Computed values

DFT (PBEsol) gives a 2D sheet of BiSbBr6 a CBM depth below vacuum of 4.21 eV.
r2SCAN meta-GGA gives zinc blende SiGe [F-43m, #216] a G_Hill of 64.39 GPa, an E_VRH of 154.2 GPa, an elastic stiffness c11 of 150.0 GPa, an elastic stiffness c12 of 52.37 GPa, an elastic stiffness c44 of 77.48 GPa and a Poisson's ratio (Voigt–Reuss–Hill average) of 0.197.
DFT (PBE) predicts that the Sc5AlN6 (100) surface [C2/m, #12] (13.4 Å film) has an average nearest-neighbour interatomic distance of 2.164 Å, an extent of the slab's atomic coordinates along the surface normal of 11.03 Å and a closest atom–atom distance of 2.101 Å.
DFT-LDA predicts that Mg12CdAgIn2 [I4/mmm, #139] (remark: doubtful: it includes the strain energy of another functional's geometry) has a mixing energy relative to Mg6AgIn and Mg6CdIn in the P4/mmm structure of 0.912 meV per atom.